{"formula": "single-silanol-terminated (101) surface of α-cristobalite SiO2 with a hydroxyl density of 4.9 nm⁻²", "case": "etch step (*CH2)2(*O)SiF + H(g) → (*CH2)2SiF• + *OH (H• breaking the Si-O back bond, from the O side; CH2 in place of two of the site's O neighbours), 1.63 nm² cell", "xc": "RPBE//r2SCAN+rVV10", "remark": "r2SCAN+rVV10 missed its lab check on barriers; a lower path may exist; semilocal DFT tends to lower or remove radicals' barriers", "E(TS) − E(adsorbed reactants) [eV]": 1.67, "ΔE‡ measured from the separated reactants [eV]": 1.70, "Ea,rev [eV]": 0.48}
{"formula": "(0001) face of beta-Si3N4 carrying 6.0 NH2 and 6.0 NH groups per square nanometer", "case": "etch step (*N)2(*NH)SiCl + HF(g) + H2O(g) → (*N)2SiClF···*NH2 + H2O(g) (HF adding across the Si-N back bond (to *NH), with H2O as the proton's relay), 1.50 nm² cell", "xc": "HSE06-D3(BJ)//r2SCAN+rVV10", "remark": "r2SCAN+rVV10 missed its lab check on barriers", "E(TS) − E(adsorbed reactants) [eV]": 1.72, "ΔE‡ measured from the separated reactants [eV]": 0.39, "reverse barrier height (from an intermediate state) [eV]": 0.97}
{"formula": "H/Ge(111) at a coverage of one H on every top-layer Ge atom", "case": "etch step (*Ge)2GeBr2 + HBr(g) → (*Ge)GeBr3 + *GeH (HBr breaking the Ge-Ge back bond; once the site has reacted with 1 HBr), 1.25 nm² cell", "xc": "HSE06-D3(BJ)//r2SCAN+rVV10 with a ωB97M-V cluster correction", "remark": "r2SCAN+rVV10 missed its lab check on barriers", "E(TS) − E(adsorbed reactants) [eV]": 2.06, "ΔE‡ measured from the separated reactants [eV]": 1.80, "Ea,rev [eV]": 1.91}
{"formula": "Br/Si(111) at a coverage of one Br on every top-layer Si atom", "case": "etch step (*Si)3SiBr + HF(g) → (*Si)2SiBrF + *SiH (HF breaking the Si-Si back bond), 1.15 nm² cell", "xc": "RPBE//r2SCAN+rVV10", "remark": "r2SCAN+rVV10 missed its lab check on barriers; a higher saddle may lie on the way; other bonds change too", "E(TS) − E(adsorbed reactants) [eV]": 2.95, "ΔE‡ measured from the separated reactants [eV]": 2.95}